{"formula": "CaCu₃Ir₄O₁₂", "sg": "Im3̄", "case": "(211) slab", "xc": "r²SCAN", "surface energy γ [J/m²]": 1.54}
{"formula": "Bi₈CuIn₃Nb₄O₂₈", "sg": "P1", "case": "(101̄) slab", "xc": "r²SCAN", "remark": "may be polar", "surface energy γ [J/m²]": 0.85}
{"formula": "BaNd₂S₄", "sg": "Pnma", "case": "(100) slab", "xc": "r2SCAN+rVV10", "remark": "perhaps lowered by a distortion", "surface energy γ [J/m²]": 0.73}
{"formula": "Cl₃InV", "sg": "P6₃cm", "case": "(415̄0) slab", "xc": "r2SCAN+rVV10", "surface energy γ [J/m²]": 0.20}
{"formula": "BeCdSe₂", "sg": "Pna2₁", "case": "(320) slab", "xc": "r2SCAN+rVV10", "surface energy γ [J/m²]": 0.51}
{"formula": "Mo₄Nb₃Ti₂", "sg": "P3̄m1", "case": "(112̄2) slab", "xc": "r²SCAN", "surface energy γ [J/m²]": 2.76}
{"formula": "famatinite As₄Ga₃In", "case": "(001) slab", "xc": "r²SCAN", "surface energy γ [J/m²]": 0.86}
{"formula": "Sn₂Y", "sg": "Cmcm", "case": "(151) slab", "xc": "r²SCAN", "remark": "perhaps lowered by a distortion", "surface energy γ [J/m²]": 0.87}
{"formula": "Cd₂Cu₂In", "sg": "P3̄m1", "case": "(101̄0) slab", "xc": "r²SCAN", "surface energy γ [J/m²]": 0.97}
{"formula": "Al₂GaNi₅", "sg": "I4/mmm", "case": "(116) slab, ISPIN = 1", "xc": "r²SCAN", "surface energy γ [J/m²]": 2.06}
{"formula": "Ag2Se", "sg": "P212121", "case": "(001) surface", "xc": "r2SCAN+rVV10", "surface energy γ [J/m²]": 0.66}
{"formula": "Al₂GeTe", "sg": "I4̄2d", "case": "(101) slab", "xc": "r2SCAN+rVV10", "remark": "may be polar", "surface energy γ [J/m²]": 0.90}
{"formula": "Th2CoC", "sg": "Cmcm", "case": "(010) surface, no spin", "xc": "r²SCAN", "surface energy γ [J/m²]": 0.92}
{"formula": "CoSiV₆", "sg": "Pm3̄", "case": "(201) slab", "xc": "r²SCAN", "surface energy γ [J/m²]": 2.79}
{"formula": "CSnTi₃", "sg": "Cmcm", "case": "(011) slab", "xc": "r²SCAN", "surface energy γ [J/m²]": 1.85}
{"formula": "DyTl", "sg": "Pm-3m", "case": "(321) surface", "xc": "r²SCAN", "surface energy γ [J/m²]": 0.91}
{"formula": "Au₂Bi₂Cs", "sg": "I4/mmm", "case": "(103) slab", "xc": "r2SCAN+rVV10", "surface energy γ [J/m²]": 0.41}
{"formula": "half-Heusler CdCuSb", "case": "(210) slab", "xc": "r²SCAN", "surface energy γ [J/m²]": 0.63}
{"formula": "Ni₄Si₅", "sg": "P6₃/mmc", "case": "(101̄1) slab, ISPIN = 1", "xc": "r²SCAN", "surface energy γ [J/m²]": 1.59}
{"formula": "Ag₂Ga₂SSe₃", "sg": "C2", "case": "(301̄) slab", "xc": "r2SCAN+rVV10", "surface energy γ [J/m²]": 0.56}
{"formula": "GaO₆Y₃", "sg": "Cmc2₁", "case": "(110) slab", "xc": "r2SCAN+rVV10", "surface energy γ [J/m²]": 1.32}
{"formula": "Al₂MnNi", "sg": "I4/mmm", "case": "(101) slab", "xc": "r²SCAN", "surface energy γ [J/m²]": 1.78}
{"formula": "Ruddlesden–Popper O₇Sr₃Ti₂", "sg": "I4/mmm", "case": "(110) slab", "xc": "r2SCAN+rVV10", "surface energy γ [J/m²]": 1.29}
{"formula": "SSiTh", "sg": "I4/mmm", "case": "(001) slab", "xc": "r²SCAN", "surface energy γ [J/m²]": 0.50}